First-principles data

| Formula | Theory | Remark | Result |
|---|---|---|---|
| P63/mmc Be(0001) on P21/m V2O5(001) | r²SCAN+rVV10 | this method failed a lab check: work of separation | W_sep 2.49 J m⁻² |
| Pnma TiB(101) on Pmc21 AlGaN2(010) [wurtzite (10-10)] | r²SCAN+rVV10 | this method failed a lab check: work of separation | W_sep 3.58 J m⁻² |
| hexagonal C (0001)/tetragonal SrNb4O6 (001) junction | r²SCAN+rVV10 | - | W_sep 0.81 J m⁻²; shortest interfacial contact distance 2.97 Å; work function of C minus that of SrNb4O6 2.91 eV |
| CoAl(110) on Pb-ended PbTiO3(100) (tetragonal perovskite structure) | r²SCAN+rVV10 | the interface didn't stay intact; this method failed its lab check | W_sep 0.80 J m⁻²; work of adhesion (lesser of the work of separation and twice the metal surface energy) 0.80 J m⁻²; angle of contact 134 ° |
| monoclinic MoO2 (100)/orthorhombic BaAg2 (011) junction | r²SCAN+rVV10 | - | W_sep 1.21 J m⁻²; shortest interfacial contact distance 2.47 Å; work function of MoO2 minus that of BaAg2 2.07 eV |
| orthorhombic BaPd (010)/hexagonal TaB2 (10-11) junction | r²SCAN+rVV10 | - | W_sep 1.35 J m⁻²; shortest interfacial contact distance 2.87 Å; work function of BaPd minus that of TaB2 -2.39 eV |
| P31c Si3N4(10-10) on P-3m1 MgO2H2(0001) | r²SCAN+rVV10 | - | W_sep 1.50 J m⁻²; shortest interfacial contact distance 1.62 Å; interface dipole 3.93 eV |
| orthorhombic Ba2ZnAs2 (110)/tetragonal MgF2 (110) junction | r²SCAN+rVV10 | - | W_sep 0.34 J m⁻²; shortest interfacial contact distance 2.65 Å; interface dipole -0.78 eV |
| cubic AgCl (100)/TiO2 (112) [I4_1/amd] junction | r²SCAN+rVV10 | - | W_sep 0.55 J m⁻²; shortest interfacial contact distance 2.42 Å; interface dipole -0.14 eV |
| tetragonal SnO2 (101)/zircon-type ZrSiO4 (110) junction | r²SCAN+rVV10 | - | W_sep 2.14 J m⁻²; shortest interfacial contact distance 1.63 Å; interface dipole -0.58 eV |
| tetragonal GeO2 (100)/cubic SrZrO3 (100) junction | r²SCAN+rVV10 | - | W_sep 1.28 J m⁻²; shortest interfacial contact distance 1.78 Å; interface dipole 2.02 eV |
| orthorhombic Ag2O3 (010)/tetragonal HfO2 (001) junction | r²SCAN+rVV10 | - | W_sep 1.58 J m⁻²; shortest interfacial contact distance 1.99 Å; interface dipole -0.48 eV |
| tetragonal YSi2 (103)/orthorhombic MoO3 (100) junction | r²SCAN+rVV10 | this method failed a lab check: work of separation | W_sep 1.33 J m⁻² |
| tetragonal PtS (101)/rhombohedral GeTe (11-20) junction | r²SCAN+rVV10 | - | W_sep 0.90 J m⁻²; shortest interfacial contact distance 2.48 Å; interface dipole 0.41 eV |
| K (110) on Ta-terminated tungsten carbide-type TaN (0001) | r²SCAN+rVV10 | - | W_sep 1.33 J m⁻²; work of adhesion (lesser of the work of separation and twice the metal surface energy) 0.26 J m⁻²; angle of contact 0 °; interface spacing 3.22 Å |
| Cr (110) on polar orthorhombic hafnia-type HfO2 (100) | r²SCAN+rVV10 | this method failed a lab check: a work of adhesion's change between two substrates | W_sep 2.25 J m⁻²; work of adhesion (lesser of the work of separation and twice the metal surface energy) 2.25 J m⁻²; angle of contact 106 ° |
| ZrSi2-type HfGe2 (010)/rhombohedral MoS2 (0001) junction | r²SCAN+rVV10 | this method failed a lab check: work of separation | W_sep 1.16 J m⁻² |
| In (101) on C-terminated WC (0001) | r²SCAN+rVV10 | - | W_sep 2.89 J m⁻²; work of adhesion (lesser of the work of separation and twice the metal surface energy) 1.03 J m⁻²; angle of contact 0 °; interface spacing 1.68 Å |
| anti-ThCr2Si2-type Gd2BiO2 (001)/tetragonal W2B (001) junction | r²SCAN+rVV10 | - | W_sep 3.73 J m⁻²; shortest interfacial contact distance 2.90 Å; work function of Gd2BiO2 minus that of W2B -0.10 eV |
| trigonal MgBe2N2 (0001)/hexagonal ZnO (11-20) junction | r²SCAN+rVV10 | - | W_sep 1.72 J m⁻²; shortest interfacial contact distance 1.65 Å; interface dipole -0.43 eV |
| orthorhombic RuP2 (101)/orthorhombic Mg2SiO4 (101) junction | r²SCAN+rVV10 | - | W_sep 1.27 J m⁻²; shortest interfacial contact distance 1.71 Å; interface dipole 1.73 eV |
| orthorhombic TiSi (210)/cubic ZrN (100) junction | r²SCAN+rVV10 | - | W_sep 1.77 J m⁻²; shortest interfacial contact distance 2.04 Å; work function of TiSi minus that of ZrN 2.30 eV |
| cubic Rb2PbCl6 (111)/orthorhombic CaSO4 (100) junction | r²SCAN+rVV10 | - | W_sep 0.42 J m⁻²; shortest interfacial contact distance 2.82 Å; interface dipole -0.87 eV |
| Fd-3m La2Zr2O7(110) on F-43m ZnSe(110) | r²SCAN+rVV10 | - | W_sep 0.70 J m⁻²; shortest interfacial contact distance 1.95 Å; interface dipole -1.50 eV |